Calculated properties

r2SCAN+rVV10 gives the reaction O-H* + Hf(NMe2)4 → O-Hf(NMe2)3* + HNMe2 (Hf(NMe2)4 = tetrakis(dimethylamido)hafnium) at a full inhibitor layer of (dimethylamino)trimethylsilane (bound by SiMe3(NMe2) + H* → SiC3H9* + C2H7N; 0.7 per nm²) on model SiOCH: methylated a-SiO2, 2.8 Si-CH3 nm⁻², 1.4 OH nm⁻² (1.45 nm² of surface per supercell) (remark: not checked against measurements; one patch of a glass that a learned potential made; the slab may have a lower form; the top may be a constrained point on the way into the layer) a transition-state energy (relative to the separated reactants) of -0.28 eV.
PBEsol gives B-substituted wurtzite AlN (8.33% cation-site substitution) ((0001)-oriented film at -2% biaxial strain, single Al44B4N48 special quasirandom structure) (remark: the same calculation in HSE06 missed its lab check) a theoretical band gap (counting any defect levels) of 4.46 eV.
LAK gives oxygen vacancy in TiN(001)/m-ZrO2(010)/TiN(001) stack with 5.5 extra O atoms per nm² (2.0 Å from the terminating plane of the electrode at interface 2, local bonding 1 Ti + 2 Zr, density per area 9.2×10¹³ cm⁻²) (remark: one site in one model; the defect moves or rebonds away from this site; includes a wider rearrangement of the stack; not checked against measurements) a formation energy at the electrode's Fermi level (against O2 molecules) of 2.74 eV, a scavenging energy to move this site's O into the electrode (negative if favourable) (on an inner site of the electrode's N, which is pushed towards the interface or into it) of 2.05 eV, a scavenging energy to move this site's O into the electrode (negative if favourable) (in a vacancy of N that the electrode already has) of -1.99 eV and an energy to move this site's O to the nearer interface (negative if favourable) of 0.78 eV.
rev-vdW-DF2 gives the surface reaction MoCl4(ads) + B(ads) → MoCl3(ads) + BCl(ads) on Mo(110) bearing 23.2 preadsorbed B per nm² (slab area 1.12 × 10⁻¹⁴ cm² per cell) (remark: this method missed its lab check on clean surfaces' barriers; the barrier may be too high, as the path starts above the reactants' lowest state) an energy of the transition state less that on the clean surface, both relative to the gas of 0.97 eV.
r2SCAN on HSE06 geometries gives a nearest-neighbor As_Si–Zn_Si pair in Si (charge 0, spin 1/2, about Cs symmetry, nucleus: As with 3 Si at 2.39 Å and 1 Zn at 2.45 Å, part of the defect, 3.93 Å from the atom with the most spin) a quadrupole coupling eQVzz/h of ⁷⁵As of -103 MHz and a net spin on the atom (in its Voronoi cell) of 0.004 electrons.
optB88-vdW//rev-vdW-DF2 gives *PF3 → *PF2 + *F on the Al/Ir-terminated IrAl(110) facet (remark: not checked against measurements) a reaction energy (each species adsorbed separately) of -0.18 eV.
ωB97M-V without VV10//ωB97X-D3(BJ) predicts that gaseous TeEt2 (name: diethyltellurium) has a dipole moment of 1.45 D.
PBEsol ΔSCF on r2SCAN+rVV10 geometries gives a Cl atom (bonded to Ta; Cl-Ta 2.32 Å) of intact adsorbed TaCl5 on clean amorphous InGaZnO4 surface (surface coverage 0.86 nm⁻²) (remark: not checked against measurements; one small patch, and a learned potential made the glass; partly dissociated, with a bond stretched by over 18%; a bond of the surface opens) a core-level Cl 2p3/2 binding-energy shift (relative to Cl bonded to Ta in gaseous TaCl5, 2.27 Å from its heavy neighbour) of -1.75 eV.
r2SCAN+rVV10 gives the reaction Li* + F* + CH3OH(g) → Li(OCH3)* + HF(g) at a top Li atom (originally bonded to 5 F) on LiF(100) (1.18 nm² cell) (remark: not checked against measurements) a reaction energy of the ligand's uptake of 1.02 eV.
HSE06 gives Y_Ga in monoclinic Ga2O3 (octahedral Ga site, neutral charge state) a distance from Y to O (the 3 nearest O) of 2.14 Å, a stretching force constant between Y and O (the 3 nearest O) of 8.8 eV/Å², a distance from Y to O (the 4th nearest O) of 2.25 Å, a stretching force constant between Y and O (the 4th nearest O) of 5.0 eV/Å², a distance from Y to O (the 5th to 6th nearest O) of 2.28 Å and a stretching force constant between Y and O (the 5th to 6th nearest O) of 3.9 eV/Å².
RPBE//rev-vdW-DF2 predicts that adsorbed CCCC on Al/Ni-terminated NiAl(110) (remark: the same calculation in rev-vdW-DF2 missed its lab check) has a formation energy (against CH4(g) and H2(g)) of 9.33 eV.
scalar-relativistic r2SCAN gives an isolated pair of neutral H and Br atoms (lowest electronic state found, relative to the separate atoms) (remark: not checked against measurements) an interaction energy (0.05 Å apart) of 6785.5 eV, an interaction energy (0.07 Å apart) of 4251.7 eV, an interaction energy (0.1 Å apart) of 2495.0 eV, an interaction energy (0.125 Å apart) of 1740.7 eV, an interaction energy (0.15 Å apart) of 1267.3 eV and an interaction energy (0.2 Å apart) of 725.2 eV.
r2SCAN predicts that a nearest-neighbor V_Si–O_i pair in beta-Si3N4 (charge +3, C1 symmetry, atom: the defect's O, with 2 N as neighbours) has a bond angle N-O-N of 107 degrees.
rev-vdW-DF2//r2SCAN+rVV10 gives the reaction BH3(g) → BH2* + H* (dissociative adsorption) at the two atoms of one dimer (bare Ge and bare Ge) on bare Si(001)-2×1 surface (slab model with a 2.36 nm² lateral cell) (remark: not checked against measurements) an adsorption energy before reaction (negative if bound) of -1.25 eV and a reaction energy (from the separated reactants to the product) of -1.29 eV.
LAK on r2SCAN geometries predicts that GaN:Se (P6₃mc) with [Se] = 6.1×10²⁰ cm⁻³ (1.39% of N sites) (neutral dopants on a regular lattice, r2SCAN cell of the dopant-free crystal, SOC off) (remark: the same calculation in HSE06 missed its lab check) has a rise of the absorption edge (undoped host with as many electrons in rigid bands) of 1.049 eV, an optical effective mass (undoped host with as many electrons in rigid bands) of 0.373 m_e and a unscreened plasma energy (undoped host with as many electrons in rigid bands) of 1.50 eV.
RPBE + Boltzmann transport with electron-phonon scattering predicts that L12 ZrPt3 (remark: the same calculation in r2SCAN missed its lab check on Hall coefficients for a constant mean free path) has an ordinary weak-field Hall coefficient at 295 K (negative if electron-like) of 38.7 ×10⁻¹⁰ m³/C and a phonon-limited Hall mobility at 295 K of 320 cm²/(V s).